DFT results

non-crystalline In–Ga–Zn oxide with [In]:[Ga]:[Zn] = 1:2:1, Ga atom (neighbours O at 1.81, 1.83 and 1.87 Å; nearest metal Ga at 3.12 Å; 1.88 Å from the defect) with the most spin in its sphere at an O vacancy (charge +1; the missing O was bonded to 2 Ga and 1 Zn; nearest metals Ga at 1.9 Å, Zn at 1.9 Å, Ga at 1.9 Å, Ga at 3.1 Å and Ga at 3.3 Å) by r2SCAN meta-GGA (remark: not checked against measurements; a learned potential made the glass; the structure isn't a minimum in HSE06; this method's Ga and In couplings were 30 to 70% too small in two measured radicals; the isotropic part lacks core polarization; this form is never the stable one in HSE06) => isotropic ⁶⁹Ga hyperfine coupling 887 MHz, principal ⁶⁹Ga hyperfine value (smallest in size) 841 MHz, principal ⁶⁹Ga hyperfine value (middle in size) 841 MHz, principal ⁶⁹Ga hyperfine value (largest in size) 979 MHz